La6SnO12 [P-1, triclinic]
functional: r2SCAN
principal EFG component V_zz at the Sn site: 9.39 ×10²¹ V/m²
Sn quadrupolar asymmetry parameter η_Q: 0.16

SrHfPt2 [P4/mmm, tetragonal]
functional: r2SCAN
principal EFG component V_zz at the Hf site: 13.5 ×10²¹ V/m²

RbCoIrCl6 [C2]
functional: r2SCAN+U+rVV10
principal EFG component V_zz at the Ir site: 1.90 ×10²¹ V/m²
Ir quadrupolar asymmetry parameter η_Q: 0.01
magnitude of the Ir quadrupole coupling constant: 37.5 MHz
highest NQR transition frequency for Ir: 18.8 MHz

La4OsPtBr2 [P2/m, monoclinic]
functional: r2SCAN+rVV10
principal EFG component V_zz at the Os site: -16.2 ×10²¹ V/m²
Os quadrupolar asymmetry parameter η_Q: 0.51
magnitude of the Os quadrupole coupling constant: 336 MHz
highest NQR transition frequency for Os: 175 MHz

Nb3AuGa [P213, cubic]
functional: r2SCAN
principal EFG component V_zz at the Au site: -14.9 ×10²¹ V/m²
Au quadrupolar asymmetry parameter η_Q: 0.00

Cs2RbMgF6 [Fm-3m, cubic]
functional: r2SCAN
principal EFG component V_zz at the F site: 7.80 ×10²¹ V/m²
F quadrupolar asymmetry parameter η_Q: 0.20

BaAu2Sn2 [I4/mmm, tetragonal]
functional: r2SCAN
principal EFG component V_zz at the Au site: -4.88 ×10²¹ V/m²
Au quadrupolar asymmetry parameter η_Q: 0.00

Zr2IrSi2 [C2/m, monoclinic]
functional: r2SCAN
principal EFG component V_zz at the Ir site: 12.5 ×10²¹ V/m²
Ir quadrupolar asymmetry parameter η_Q: 0.66
magnitude of the Ir quadrupole coupling constant: 247 MHz
highest NQR transition frequency for Ir: 132 MHz

Y4Ir2InGe4 [C2/m]
functional: r2SCAN
principal EFG component V_zz at the Ir site: 12.1 ×10²¹ V/m²
Ir quadrupolar asymmetry parameter η_Q: 0.77
magnitude of the Ir quadrupole coupling constant: 239 MHz
highest NQR transition frequency for Ir: 131 MHz

La4AgAu [P4/mcc, tetragonal]
functional: r2SCAN
principal EFG component V_zz at the Au site: 6.77 ×10²¹ V/m²
Au quadrupolar asymmetry parameter η_Q: 0.00
magnitude of the Au quadrupole coupling constant: 89.5 MHz
highest NQR transition frequency for Au: 44.8 MHz

LaAuZn2Ge [I4mm, tetragonal]
functional: r2SCAN
principal EFG component V_zz at the Au site: -7.98 ×10²¹ V/m²
Au quadrupolar asymmetry parameter η_Q: 0.00

Pt2Au3 [R-3m, rhombohedral]
functional: r2SCAN
principal EFG component V_zz at the Pt site: -6.54 ×10²¹ V/m²
Pt quadrupolar asymmetry parameter η_Q: 0.00